DFT results

compound & space group & system & method & remark & result \\
\hline
tetragonal YSc$_{2}$InN & P4/mmm, tetragonal & - & BEEF-vdW & - & formation energy -1.0 eV per atom \\
monoclinic KTl$_{2}$InBr$_{4}$ & P2/m, monoclinic & -1.6% (100) biaxial strain & r2SCAN & without LO-TO splitting & highest zone-center phonon frequency 122 cm⁻¹ \\
orthorhombic CdZn$_{2}$Te$_{3}$ & C222$_{1}$, orthorhombic & - & LDA & - & mean electron effective mass 0.07 electron masses \\
trigonal NaScS$_{2}$ & P$\bar{3}$m1, trigonal & - & OFR2 & - & hole mass (harmonic mean over directions) 0.502 m_e \\
TiMo2TaSi4 & Pmm2 & -1.5% uniaxial strain along [010] & HISS & - & density of states within about 0.2 eV of the Fermi level 0.297 states/eV per atom; energy relative to the unstrained cell 3.042 meV/atom; uniaxial stress, positive in tension -4.497 GPa \\
rhombohedral Sb$_{2}$Se$_{2}$Te & R$\bar{3}$m, rhombohedral & uniaxially strained by -2% along [0001] & rev-vdW-DF2 & - & energy relative to the unstrained cell 1.253 meV/atom; uniaxial stress, positive in tension -0.673 GPa \\
tetragonal Ta$_{3}$HfW$_{2}$ & P4/mmm, tetragonal & - & PET-OMat-S (machine-learned potential) & - & formation energy 0.0 eV per atom \\
Ag2Ga2S3Se & R3m & on the lattice of In2Ga2S3Se & optB88-vdW & - & density of states within about 0.2 eV of the Fermi level 0.406 states/eV per atom \\
rhombohedral La$_{2}$InGaO$_{6}$ & R$\bar{3}$, rhombohedral & - & PET-OMat-S (machine-learned potential) & - & volume 13 Å³ per atom \\
Cs4Br3I & Cmmm & on the lattice of Fr4Br3I & PBEsol & - & calculated smallest direct gap 3.904 eV \\
tetragonal TaAs$_{2}$ & P4/nmm, tetragonal & - & r²SCAN+SOC & - & formation energy -0.3 eV per atom \\
orthorhombic Al$_{3}$N$_{2}$P & Imm2, orthorhombic & -0.8% (001) biaxial strain & r2SCAN & without LO-TO splitting & highest zone-center phonon frequency 668 cm⁻¹ \\